Simulation summary

r2SCAN predicts that InMg$_{3}$Pd$_{3}$ [R-3m, no. 166] has an imaginary dielectric function ε$_{2}$ (interband only) at 3 eV of 7.8 and an imaginary dielectric function ε$_{2}$ (interband only) at 5 eV of 4.5.
r2SCAN predicts that C$_{2}$NiPr [Amm2, no. 38] has an imaginary dielectric function ε$_{2}$ (interband only) at 3 eV of 10 and an imaginary dielectric function ε$_{2}$ (interband only) at 5 eV of 5.6.
r2SCAN predicts that CoNiV$_{6}$ [Pm-3, no. 200] has an imaginary dielectric function ε$_{2}$ (interband only) at 0.5 eV of 116, an imaginary dielectric function ε$_{2}$ (interband only) at 0.75 eV of 76, an imaginary dielectric function ε$_{2}$ (interband only) at 1 eV of 67, an imaginary dielectric function ε$_{2}$ (interband only) at 1.25 eV of 64, an imaginary dielectric function ε$_{2}$ (interband only) at 1.5 eV of 59 and an imaginary dielectric function ε$_{2}$ (interband only) at 2 eV of 39.
r2SCAN gives AgCu$_{5}$ [Cmmm, no. 65] an imaginary dielectric function ε$_{2}$ (interband only) at 3 eV of 6.3 and an imaginary dielectric function ε$_{2}$ (interband only) at 5 eV of 5.9.
r2SCAN predicts that RuYZn$_{2}$ [P2$_{1}$/m, no. 11] has an imaginary dielectric function ε$_{2}$ (interband only) at 0.5 eV of 87, an imaginary dielectric function ε$_{2}$ (interband only) at 0.75 eV of 62, an imaginary dielectric function ε$_{2}$ (interband only) at 1 eV of 42, an imaginary dielectric function ε$_{2}$ (interband only) at 1.25 eV of 31, an imaginary dielectric function ε$_{2}$ (interband only) at 1.5 eV of 27 and an imaginary dielectric function ε$_{2}$ (interband only) at 2 eV of 19.
r2SCAN predicts that LaMgAg4In2 [R-3m] has an imaginary dielectric function ε$_{2}$ (interband only) at 0.5 eV of 85, an imaginary dielectric function ε$_{2}$ (interband only) at 0.75 eV of 57, an imaginary dielectric function ε$_{2}$ (interband only) at 1 eV of 28, an imaginary dielectric function ε$_{2}$ (interband only) at 1.25 eV of 29, an imaginary dielectric function ε$_{2}$ (interband only) at 1.5 eV of 20 and an imaginary dielectric function ε$_{2}$ (interband only) at 2 eV of 13.
r2SCAN predicts that Al$_{3}$Er$_{2}$Ge$_{4}$ [Cmce, no. 64] has an imaginary dielectric function ε$_{2}$ (interband only) at 3 eV of 24 and an imaginary dielectric function ε$_{2}$ (interband only) at 5 eV of 8.2.
r2SCAN gives Ag$_{4}$Ge$_{4}$Y$_{3}$ [Immm, no. 71] an imaginary dielectric function ε$_{2}$ (interband only) at 3 eV of 18 and an imaginary dielectric function ε$_{2}$ (interband only) at 5 eV of 7.2.